DFT results

Crystal	Space group	System	Method	Remark	Result	lab value
CdSiP2	I-42d	Pb substituting for Cd, 1 in 10	SOGGA11	doubtful: it relaxed to a cell whose proportions differ from the given one's by over 8%	calculated largest spacing between adjacent energy levels near the Fermi level 0.282 eV; calculated energy gap between occupied and unoccupied states 0.000 eV	undoped CdSiP2 (I-42d): band gap 2.2 eV
Hf3Te2	I4/mmm	Mg substituting for Hf (13-fold site), 1 in 15	r2SCAN	doubtful: it includes the strain energy of another functional's geometry	substitutional energy 0.8 eV	-
MnFe3Ni8	F222	-	PBEsol	-	average DOS within approximately ±0.4 eV of the Fermi level 1.069 states/eV per atom; spin polarisation near the Fermi level -30.32 %; maximum local spin moment 2.821 μ_B	-
TaMo3S4Se4	P1	tellurium atom occupying a selenium lattice site (Te_Se) (site 3 of 4), substituted fraction x = 1/8	HSE06+D3(BJ)	doubtful: it includes the strain energy of another functional's geometry	substitutional energy 0.7 eV	-
(110)-oriented MoRh3Al2 surface	P4/mmm	8.1 Å thick film	r2SCAN	-	average nearest-neighbor distance 2.524 Å; z_max − z_min of the slab's atomic positions 6.401 Å; shortest interatomic distance 2.460 Å	-
AuNiBi	F-43m	neutral vacant bismuth site (Va_Bi), 24-atom simulation cell, with respect to the elemental phases	OFR2	-	energy of formation 2.6 eV	-
Sc2ZrGa2	P4/mbm	-	PBEsol	without LO-TO splitting	highest optical phonon frequency at Γ 286 cm^-1	-
RuCo2Ni3Al6	P2/m	-	PBEsol	-	bulk modulus K 185 GPa	-
In4Sb3Se	I-42m	neutral indium on the selenium site (In_Se), periodic cell with 32 atoms	LDA	-	average DOS within approximately ±0.4 eV of the Fermi level 0.189 states/eV per atom	-
HfZrNb2Se6Te2	Pm	-	rVV10	-	bulk modulus K 38 GPa	-
AuGeAs2	I-42d	-	PBEsol+D3(BJ)	-	average DOS within approximately ±0.4 eV of the Fermi level 0.414 states/eV per atom	-
Ca2Rh3Zn	R-3m	neutral vacant calcium site (Va_Ca), periodic cell with 24 atoms	r2SCAN+D3(BJ)-ATM	-	average DOS within approximately ±0.4 eV of the Fermi level 0.908 states/eV per atom	-
FeCoNi	P4/mmm	-	PBEsol	-	formation energy 0.0 eV atom⁻¹	-
In2Te3	P1	Sn substituting for In (4-fold site), 1 in 14	r2SCAN+D3(BJ)	-	substitutional energy 0.7 eV	-
SiGeO4	C222_1	-	LDA	-	calculated band gap 4.4 eV	-
Ba3MoO6	C2/m	-	PBE0	-	calculated largest spacing between adjacent energy levels near the Fermi level 4.061 eV; calculated energy gap between occupied and unoccupied states 4.061 eV	-
TiNbMo14	Cmmm	neutral niobium on the molybdenum site (Nb_Mo) (site 3 of 6), periodic cell with 32 atoms	r2SCAN	-	average outward displacement of the defect's nearest neighbors 0.023 Å; greatest distance moved by any host atom 0.041 Å	-
Ba4GeTeI2	P2/m	neutral germanium on the tellurium site (Ge_Te), periodic cell with 32 atoms	TM	-	total spin magnetic moment of the cell 1.995 μ_B; maximum local spin moment 0.177 μ_B	-
La2RhSi3	P6/mmm	neutral lanthanum on the rhodium site (La_Rh), 24-atom simulation cell, with respect to the elemental phases	GAM	doubtful: it includes the strain energy of another functional's geometry	energy of formation 3.8 eV	-
V3Cr2	I4/mmm	iron atom occupying a chromium lattice site (Fe_Cr), substituted fraction x = 1/10	PBEsol	-	average DOS within approximately ±0.4 eV of the Fermi level 1.055 states/eV per atom	-
Sr3Ni4Cu4	I-42m	yttrium atom occupying a strontium lattice site (Y_Sr), substituted fraction x = 1/9	HSE06	-	substitutional energy -0.6 eV	-
BiTe2	C2/m	atomically thin sheet, 1 ML	r2SCAN+rVV10	-	electron affinity 4.2 eV	-
V4N2PAs	P-6m2	-	PBEsol	-	formation energy -1.0 eV atom⁻¹	-
TiCrAs	P-62m	neutral arsenic on the titanium site (As_Ti), periodic cell with 27 atoms	SOGGA	-	average DOS within approximately ±0.4 eV of the Fermi level 0.771 states/eV per atom; spin polarisation near the Fermi level -7.32 %; total spin magnetic moment of the cell 4.564 μ_B; maximum local spin moment 1.368 μ_B	-
CaCuSn	P31m	neutral vacant calcium site (Va_Ca), periodic cell with 27 atoms	rev-vdW-DF2	-	average DOS within approximately ±0.4 eV of the Fermi level 0.491 states/eV per atom	-
Pt4In7Fe	Fd-3m	distant dopant pair	revTPSS	-	average DOS within approximately ±0.4 eV of the Fermi level 0.478 states/eV per atom; total spin magnetic moment of the cell 6.038 μ_B; maximum local spin moment 3.122 μ_B	-
(100)-oriented WPt4Cu3 surface	I4/mmm	5.8 Å thick film	r2SCAN	-	calculated band gap 0.0 eV	-
Ti3Pd5	P4/mmm	Nb substituting for Ti (next to 9 Pd and 5 Ti), 1 in 12	r2SCAN	-	average DOS within approximately ±0.4 eV of the Fermi level 0.723 states/eV per atom	-
Cu2AlGaBr8	C2	-	r2SCAN	-	CBM effective mass 0.53 m0	-
VB3	C2/m	-	GAM	-	average DOS within approximately ±0.4 eV of the Fermi level 0.189 states/eV per atom	-
(10-10)-oriented LiRhSe2 surface	P-3m1	16.3 Å thick film	r2SCAN	-	ionization potential (IP) 5.4 eV	-
(110)-oriented CrRuIrGa surface	F-43m	6.3 Å thick film	r2SCAN	not the ground state; doubtful	average DOS within approximately ±0.2 eV of the Fermi level 0.651 states/eV per atom; spin polarisation near the Fermi level 29.60 %; maximum local spin moment 2.975 μ_B	-